Calculated properties

Crystal	Space group	Method	Remark	Formation energy [eV per atom]	experimental value
tetragonal KRb4AuO2Te	No. 123	r2SCAN	-	-1.2	-
monoclinic Sr6Te3S2Se	No. 5	BEEF-vdW	doubtful: it includes the strain energy of another functional's geometry	-2.0	-
rhombohedral intermetallic Ca2RhAl	No. 160	PBEsol	-	-0.4	-
monoclinic calcium magnesium carbide Ca3MgC6	No. 6	r2SCAN	-	-0.2	-
orthorhombic intermetallic FeAl	No. 74	LDA	doubtful: it includes the strain energy of another functional's geometry	-0.3	FeAl (B2, Pm-3m): formation enthalpy = -50 kJ/mol
rhombohedral lead hafnium zirconium oxide Pb2HfZrO6	No. 148	SCAN	doubtful: it includes the strain energy of another functional's geometry	-2.8	-
monoclinic platinum nickel silicide PtNiSi2	No. 11	PBEsol	-	-0.7	-
ZrRuFeSn	P-43m	OFR2	doubtful: it includes the strain energy of another functional's geometry	-0.4	-
monoclinic KCaBrI2	No. 11	HSE06	-	-1.9	-
Mg2HgZnS4	P3m1	SG4	doubtful: it includes the strain energy of another functional's geometry	-0.9	-
MnSn4Te2Se3	Cm	MACE-MPA-0 (machine-learned potential)	-	-0.3	-
trigonal strontium zinc bismuth hydride SrZnBiH	No. 156	PET-OMat-S (machine-learned potential)	-	-0.5	-
Zn4SeS3	Cm	PET-OMat-S (machine-learned potential)	-	-0.8	-
cubic barium scandium lead oxide Ba6ScPbO2	No. 225	LDA	-	-1.2	-
orthorhombic hafnium tantalum germanide HfTaGe	No. 62	LDA	doubtful: it includes the strain energy of another functional's geometry	-0.6	-
rhombohedral iridium platinum telluride IrPtTe6	No. 148	HSE06	doubtful: it includes the strain energy of another functional's geometry	-0.3	-